First-principles data

r²SCAN gives WCuSe4 (P2/c, #13) a ΔEf of -0.1 eV atom⁻¹.

r²SCAN gives Pd4Hf8As3P (Cm, #8) a mean Pd-site bond distance (CN = 9) of 2.777 Å.

OFR2 gives Hf5Zn3 (P4/mmm) (-3% biaxial strain in the (001) plane, other dimensions held) (remark: doubtful: the k-mesh, or the interpolation on it, may be too coarse) an electronic DOS in a window of about ±0.2 eV centered on the Fermi energy of 0.592 states/eV per atom.

r²SCAN gives Ni2CaAs2 (P4/nmm, #129) (ε_biax = -4.5% in the (001) plane, all other strains zero) an average nearest-neighbor distance of 2.441 Å, a minimum first-shell distance around Ni of 2.278 Å and a longest Ni bond length in the first coordination shell of 2.344 Å.

PBEsol+DMFT gives RuI3 (P63/mcm, #193) (under +3% shear between [0001] and [1-100]) a maximum PM-phase persistent d-shell moment of 0.369 μ_B, a largest instantaneous d-shell magnetic moment of 1.457 μ_B and a mass enhancement m*/m of 1.298.

GGA-PBEsol predicts that Cu2Y2S (P-6m2, #187) has a ΔEf of -0.9 eV atom⁻¹.

vdW-DF2 predicts that MoNiF6 (R-3, #148) has an atomic volume of 13 A^3/atom.

HSE gives Al5As4Sb (I-4) (+2.25% uniaxial strain along [001]) a calculated direct band gap of 2.279 eV, a hole eff. mass (directional harmonic avg.) of 0.251 mₑ, an E(ε) − E(0) of 2.945 meV per atom and a σ (uniaxial, tension positive) of 1.802 GPa.

HSE gives Cd6S4SeTe (P3m1, #156) a calculated energy gap of 0.8 eV.

PBEsol+DMFT predicts that Nb2ScO6 (P21, #4) (uniaxially strained by -1% along [100]) has a calculated energy gap of 0.0 eV.

HSE predicts that V2OH2F2 (C2/c, #15) (under +3.6% shear between [010] and [001]) (remark: doubtful) has a hole eff. mass (directional harmonic avg.) of 4.404 mₑ.

SevenNet-l3i5 (machine-learned potential) predicts that Ag3Pt4 (I4/mmm, #139) has a frequency of the lowest Γ-point optical mode (negative values denote imaginary frequencies) of 30.93 1/cm.

MVS gives CoIr2Nb (Cmcm, #63) an electronic DOS in a window of about ±0.2 eV centered on the Fermi energy of 0.525 states/eV per atom.

r²SCAN predicts that Co3V (I4/mmm, #139) (remark: doubtful) has an electronic DOS in a window of about ±0.2 eV centered on the Fermi energy of 0.943 states/eV per atom, an average Fermi velocity of 2.937 10⁵ m/s, a DOS spin polarization near EF of -60.07 % and a largest local spin magnetic moment μ_spin of 1.462 μ_B.

GGA-PBEsol gives SnCu5Ge (P4/mmm, #123) an atomic volume of 14 A^3/atom.

vdW-DF2 gives Au9CrSc2 (P4/mmm, #123) an electronic DOS in a window of about ±0.4 eV centered on the Fermi energy of 0.698 states/eV per atom, a DOS spin polarization near EF of 3.11 % and a largest local spin magnetic moment μ_spin of 3.808 μ_B.

r²SCAN predicts that Pb5Sn3O8 (I4mm, #107) has an effective mass of electrons of 0.34 mₑ.

MACE-MPA-0 (machine-learned potential) gives SnAu2Mn (Fm-3m, #225) an atomic volume of 19 A^3/atom.

B1WC predicts that Mg2TeSO8 (P-4m2, #115) has a calculated direct band gap of 4.984 eV.

WC gives Au4PtY (F-43m, #216) an atomic volume of 19 A^3/atom.

r²SCAN+rVV10 predicts that Ti2SnPtS8 (P3m1) (-0.8% biaxial strain in the (0001) plane) has a lattice parameter a of 3.488 Å, a c-axis lattice parameter of 22.88 Å, a density of 4.587 g/cm3, an average nearest-neighbor distance of 2.445 Å, a minimum first-shell distance around Pt of 2.377 Å and a longest Pt bond length in the first coordination shell of 2.378 Å.

evGW@r²SCAN predicts that C7H8N4S (P21, #4) (at p = 1 GPa) has a calculated direct band gap of 5.561 eV.

rev-vdW-DF2 gives PbSiC2 (Pmm2, #25) (at p = 0.5 GPa) an atomic volume of 16 A^3/atom.

HSE gives Pd2LaCaAs2 (P-3m1, #164) a calculated energy gap of 0.0 eV.

BEEF-vdW predicts that Ga5CoSc (P4/mmm, #123) has a ΔEf of -0.4 eV atom⁻¹.

Measurements on unstrained TaKO3 (perovskite, Pm-3m) find an electron mass of 0.8 m_e (density-of-states, Seebeck coefficient). r²SCAN predicts that TaKO3 (Pm-3m, #221) (+0.5% isotropic strain within the (110) plane) has an effective mass of electrons of 0.42 mₑ.

HSE gives Al2PtRh2IrMn2 (P-4m2, #115) (P-4m2 site ordering, fraction of unlike pairs = 100%) a calculated energy gap of 0.0 eV.

vdW-DF-cx gives RuZr6TeSe (P-6, #174) an electronic DOS in a window of about ±0.2 eV centered on the Fermi energy of 0.812 states/eV per atom.

HSE gives GaAl3Ag4Te8 (Cm, #8) (-4.5% [001] uniaxial strain, lateral dimensions fixed) (remark: doubtful) a calculated direct band gap of 0.536 eV.

PET-OMat-S (machine-learned potential) gives Fe6ZnGe (P4/mmm) a ΔEf of -0.1 eV atom⁻¹.

PET-OMat-S (machine-learned potential) predicts that VTa7 (Pmmm, #47) (ε_biax = +1.6% in the (100) plane, all other strains zero) has an E(ε) − E(0) of 10.94 meV per atom and a mean in-plane stress σ∥ (positive = tensile) of 5.955 GPa.

PBEsol+D3(BJ) gives C14H18Au2Cl4N2 (C2/m, #12) (remark: doubtful: it includes the strain energy of another functional's geometry) a ΔEf of -0.1 eV atom⁻¹.